First-principles data

Calculations on the reaction Ru(CH2CHCHCH2)(PhEt)* → Ru(PhEt)* + CH2CHCHCH2* on Ru(0001) precovered with 7.5 NH per nm² (1.59 nm² cell, PhEt: ethylbenzene) with harmonic transition-state theory on optB88-vdW//rev-vdW-DF2 (remark: the same calculation in rev-vdW-DF2 missed its lab check on clean surfaces' barriers; the layer has a lower arrangement that the search missed; the barrier may be far too high, as the path may not begin at the reactant's lowest pose; a lower path may have been missed; only an estimate, as no saddle converged; may be too fast, as any rise to the separated fragments isn't counted) yield a log10(reaction probability per collision from the gas) at 300 °C, site blocking by the layer ignored of -4.1.